{"compound": "Ag(NH3)Br", "space_group": "P2_1/m, monoclinic", "system": "(010) facet, outermost layer H, subsurface AgNHBr, from the bulk band edges", "method": "HSE", "IP [eV]": 6.08}
{"compound": "CdSnBr4", "space_group": "C2/m, monoclinic", "method": "r2SCAN+rVV10", "exfoliation energy (E_exf) [meV/Å^2]": 11.4, "exfoliation energy [meV per atom]": 57, "exfoliation energy from a more stable stacking [meV/Å^2]": 11.9}
{"compound": "Ba2Si3O8", "space_group": "P2_1, monoclinic", "system": "(102) facet, outermost layer 2 Ba, subsurface 2 O and 2 O, from the bulk band edges", "method": "HSE", "electron affinity (EA) [eV]": -1.22}
{"compound": "Ti3SnO8", "space_group": "Immm", "system": "Ti vacancy, site 2a at 0 0 0, in the growth that favours it most", "method": "r2SCAN with HSE06 band edges", "remark": "further charges may be stable; By its imaginary polar vibration the perfect crystal would distort at 0 K, and these numbers are for the undistorted form", "formation energy with the Fermi level at midgap [eV]": 3.69}